{"formula": "PdRb₂H₄", "sg": "#139", "xc": "DFT-HSE06", "lattice parameter a [Å]": 6.143, "c-axis length [Å]": 8.064, "theoretical density [g/cm^3]": 3.071, "average distance from each atom to its closest neighbor [Å]": 2.037, "mean Rb–neighbor distance (8 nearest neighbors) [Å]": 3.009}
{"formula": "GaPdSrBa", "sg": "#160", "xc": "DFT-r2SCAN", "lattice parameter a [Å]": 4.471, "c-axis length [Å]": 25.33, "theoretical density [g/cm^3]": 4.557, "average distance from each atom to its closest neighbor [Å]": 2.959, "shortest interatomic distance [Å]": 2.581}
{"formula": "Pd₂Co₄Fe₂Mn", "sg": "#156", "xc": "DFT-r2SCAN", "lattice parameter a [Å]": 2.666, "c-axis length [Å]": 18.40}
{"formula": "Pd₂Si", "sg": "#157", "case": "lithium substitutional on palladium (4-fold site), 1 in 18", "xc": "DFT-r2SCAN", "lattice parameter a [Å]": 6.517, "c-axis length [Å]": 3.431, "average nearest-neighbor distance at the 4-coordinate dopant site [Å]": 2.523, "relative change in volume per atom [%]": -0.461}
{"formula": "Fe₃Sr₄LiO₁₂", "sg": "#229", "xc": "DFT-r2SCAN", "lattice parameter a [Å]": 7.657}
{"formula": "1T-HfS₂", "case": "chromium substitutional on hafnium, 1 in 9", "xc": "r²SCAN+rVV10", "lattice parameter a [Å]": 3.610, "c-axis length [Å]": 5.759, "average nearest-neighbor distance at the 6-coordinate dopant site [Å]": 2.451, "relative change in volume per atom [%]": -3.159}
{"formula": "SrAs₃", "sg": "#12", "case": "silicon substitutional on arsenic (3-fold site), 1 in 48", "xc": "DFT-r2SCAN", "lattice parameter a [Å]": 9.667, "unit-cell parameter b [Å]": 7.688, "c-axis length [Å]": 5.937, "average nearest-neighbor distance at the 3-coordinate dopant site [Å]": 2.405, "relative change in volume per atom [%]": -0.259}
{"formula": "In3AlN3P", "sg": "P3m1", "xc": "DFT-r2SCAN", "lattice parameter a [Å]": 3.560, "c-axis length [Å]": 11.93, "theoretical density [g/cm^3]": 5.635, "average distance from each atom to its closest neighbor [Å]": 2.118, "shortest interatomic distance [Å]": 1.858}
{"formula": "CsF₂", "sg": "#139", "xc": "DFT-r2SCAN", "lattice parameter a [Å]": 4.176, "c-axis length [Å]": 7.300, "theoretical density [g/cm^3]": 4.458, "average distance from each atom to its closest neighbor [Å]": 2.234, "shortest interatomic distance [Å]": 2.035}
{"formula": "CePtAl4Ge2", "sg": "R-3m", "xc": "DFT-PBEsol", "lattice parameter a [Å]": 4.180, "c-axis length [Å]": 31.16}
{"formula": "In₂NP", "sg": "#156", "case": "carbon substitutional on phosphorus (site 1 of 2), 1 in 8", "xc": "DFT-r2SCAN", "lattice parameter a [Å]": 3.806, "c-axis length [Å]": 12.57, "average nearest-neighbor distance at the 4-coordinate dopant site [Å]": 2.183, "relative change in volume per atom [%]": -2.960}
{"formula": "VRh3", "sg": "Pm-3m", "case": "Sb substituting for Rh, 1 in 24", "xc": "DFT-r2SCAN", "lattice parameter a [Å]": 3.793, "average nearest-neighbor distance at the 12-coordinate dopant site [Å]": 2.756, "relative change in volume per atom [%]": 1.561}
{"formula": "ZnHg₇Te₈", "sg": "#6", "xc": "DFT-r2SCAN", "lattice parameter a [Å]": 7.990, "unit-cell parameter b [Å]": 4.600, "c-axis length [Å]": 15.29}
{"formula": "Al₃NiPt₂", "sg": "#160", "case": "gallium substitutional on aluminum (site 2 of 3), 8.33% Ga", "xc": "DFT-r2SCAN", "lattice parameter a [Å]": 4.043, "c-axis length [Å]": 20.93, "average nearest-neighbor distance at the 10-coordinate dopant site [Å]": 2.765, "relative change in volume per atom [%]": 0.072}
{"formula": "Zn₅Hg₂Se₂Te₅", "sg": "#1", "case": "gallium substitutional on mercury (next to 4 Te), 1 in 4", "xc": "DFT-r2SCAN", "lattice parameter a [Å]": 4.311, "unit-cell parameter b [Å]": 7.500, "c-axis length [Å]": 12.92, "average nearest-neighbor distance at the 4-coordinate dopant site [Å]": 2.715, "relative change in volume per atom [%]": -0.153}
{"formula": "Rb₂PoCl₆", "sg": "#87", "case": "vanadium substitutional on polonium, 1 in 4", "xc": "DFT-r2SCAN", "lattice parameter a [Å]": 7.205, "c-axis length [Å]": 10.54, "average nearest-neighbor distance at the 6-coordinate dopant site [Å]": 2.321, "relative change in volume per atom [%]": -3.241}